DFT results

At the DFT-r2SCAN level, LiY2Rh3 (R-3m) shows a net moment of 0.00 μB/atom.
At the DFT-r2SCAN level, Mn3InC (Pm-3m, no. 221) (remark: the magnetic order is undecided) shows a net moment of 0.00 μB/atom.